First-principles data

TiW4 (space group C2/m), (100) surface, 6.5 Å film / WC / density of states within about 0.2 eV of the Fermi level 1.248 states/eV per atom
niobium molybdenum oxide Nb₃MoO₆ (space group R3, rhombohedral) / PBE+D2 / density of states within about 0.4 eV of the Fermi level 0.587 states/eV per atom